DFT results

compound & space group & case & functional & result \\
\hline
hexagonal Li₅Si & No. 189 & - & HSE12s & D(E) averaged from about 0.2 eV below to about 0.2 eV above EF 0.248 states/eV per atom \\
cubic VMo₃ & No. 225 & at 5 GPa & PBEsol & D(E) averaged from about 0.2 eV below to about 0.2 eV above EF 0.524 states/eV per atom; Fermi velocity averaged over the Fermi surface 6.555 10⁵ m/s; Voigt–Reuss–Hill shear modulus 118.7 GPa; Young's modulus E in the Hill approximation 312.4 GPa; elastic constant C11 498.0 GPa; elastic constant C12 176.2 GPa \\
Pt3Ni3GeSi2 & I-4m2 & at 4 GPa & MS0 & D(E) averaged from about 0.2 eV below to about 0.2 eV above EF 0.309 states/eV per atom \\
SrPt3B & P4mm & on the lattice of CaPt3B & SCAN & D(E) averaged from about 0.2 eV below to about 0.2 eV above EF 0.336 states/eV per atom \\
hexagonal Ni₂Ge & No. 194 & - & WC & D(E) averaged from about 0.2 eV below to about 0.2 eV above EF 0.620 states/eV per atom \\
tetragonal TiSiP & No. 129 & +1.5% [110] uniaxial strain & OFR2 & D(E) averaged from about 0.2 eV below to about 0.2 eV above EF 0.363 states/eV per atom \\
tetragonal CoAu₅ & No. 123 & - & PBEsol & D(E) averaged from about 0.2 eV below to about 0.2 eV above EF 0.719 states/eV per atom; spin polarisation in the vicinity of the Fermi level -64.66 %; Voigt–Reuss–Hill shear modulus 29.91 GPa; Young's modulus E in the Hill approximation 84.96 GPa; elastic constant C11 218.2 GPa; elastic constant C12 154.8 GPa \\
Ni3Pt4Cu & P4/mmm & - & PBEsol+SOC & D(E) averaged from about 0.2 eV below to about 0.2 eV above EF 1.407 states/eV per atom; maximum site-projected spin moment 0.612 Bohr magnetons; magnitude of the largest atomic orbital magnetic moment 0.068 Bohr magnetons \\